CrC in Fm-3m, -3% biaxial strain in the (001) plane by DFT-r2SCAN => DOS near EF (about ±0.2 eV) 0.351 states/eV per atom, avg. Fermi velocity vF 3.605 10⁵ m/s, largest atomic spin magnetic moment 2.086 μB